compound  case  method  remark  log10 of the rate of crossing the barrier in s⁻¹ (from the gas at 1 Torr, per free site, 200 °C)  log10 of the rate of crossing the barrier in s⁻¹ (from the gas at 1 Torr, per free site, 300 °C)  log10 of the rate of crossing the barrier in s⁻¹ (from the gas at 1 Torr, per free site, 400 °C)  log10 of the rate constant of crossing the barrier in s⁻¹ (from the adsorbed state, 100 °C)  log10 of the rate constant of crossing the barrier in s⁻¹ (from the adsorbed state, 200 °C)  log10 of the rate constant of crossing the barrier in s⁻¹ (from the adsorbed state, 300 °C)
α-cristobalite SiO2(101) with 4.9 single silanols per nm²  reaction O-AlMe(OH)* + H2O → O-Al(OH)2* + CH4 (co-reactant's ligand exchange; following O-H* + AlMe3 → O-AlMe2* + CH4 and then O-AlMe2* + H2O → O-AlMe(OH)* + CH4; the grafted Al is bonded to one O and one OH of the surface), 1.63 nm² cell  transition-state theory on HSE06-D3(BJ)//r2SCAN+rVV10 with a ωB97M-V cluster correction  r2SCAN+rVV10 missed its lab check on barriers  -2.9  -2.2  -1.6  -6.0  -2.1  0.5